Calculations on a Lu substitutional on U (Lu_U) in V2U (Fd-3m) (1/8 substitution) with r2SCAN+rVV10 yield an electronic density of states near the Fermi level (within about 0.4 eV) of 1.601 states/eV per atom.